formula & space group & system & functional & remark & result \\
\hline
Si$_{5}$C$_{3}$ & Amm2 & external pressure of 8 GPa & DFT-HSE06 & - & density of states within about 0.2 eV of the Fermi level 0.243 states/eV per atom \\
ZrTiC & P-62m & - & DFT-r2SCAN & - & density of states within about 0.2 eV of the Fermi level 0.570 states/eV per atom \\
YRu$_{2}$GaSi & I4mm & - & MN15-L & - & density of states within about 0.2 eV of the Fermi level 0.378 states/eV per atom \\
Ti$_{2}$Zr$_{2}$N$_{3}$ & C2/m & in the Ti$_{2}$V$_{2}$N$_{3}$ lattice & DFT-HSE06 & - & density of states within about 0.2 eV of the Fermi level 0.286 states/eV per atom \\
NbGa & Cmcm & - & DFT-r2SCAN & - & density of states within about 0.2 eV of the Fermi level 0.250 states/eV per atom; mean Fermi velocity 4.347 10⁵ m/s; Drude plasma energy (mean over directions) 3.120 eV; resistivity times mean free path, ρλ (mean over directions) 27.43 10⁻¹⁶ Ω m² \\
AuBe5-type ZrNi$_{5}$ & F-43m & - & DFT-r2SCAN & doubtful: the cells may be in different spin or electronic states, so their differences needn't come from the stated change & density of states within about 0.2 eV of the Fermi level 0.755 states/eV per atom \\
HgBe3S2Te2 & P3m1 & - & r2SCAN+SOC & - & density of states within about 0.2 eV of the Fermi level 0.194 states/eV per atom \\
IrNiSi$_{4}$ & P4/mmm & - & DFT (LDA) & - & density of states within about 0.2 eV of the Fermi level 0.196 states/eV per atom \\
ordered Mn$_{2}$FeGe$_{0.5}$Si$_{0.5}$ & P-4m2 & external pressure of 8 GPa & DFT-r2SCAN & doubtful & density of states within about 0.2 eV of the Fermi level 0.355 states/eV per atom; spin polarisation near the Fermi level 98.92 %; largest spin moment on one atom 3.047 μB \\
MoZr$_{2}$TiN$_{4}$ & Pmm2 & - & mBEEF & - & density of states within about 0.2 eV of the Fermi level 0.399 states/eV per atom \\
Co$_{2}$AlSi & P4/mmm & - & LDA (VWN) & - & density of states within about 0.2 eV of the Fermi level 0.611 states/eV per atom; mean Fermi velocity 3.182 10⁵ m/s; spin polarisation near the Fermi level 1.11 %; largest spin moment on one atom 0.444 μB \\
HfV$_{2}$C$_{2}$N & P3m1 & in the HfTi$_{2}$C$_{2}$N lattice & DFT-HSE06 & - & density of states within about 0.2 eV of the Fermi level 0.260 states/eV per atom \\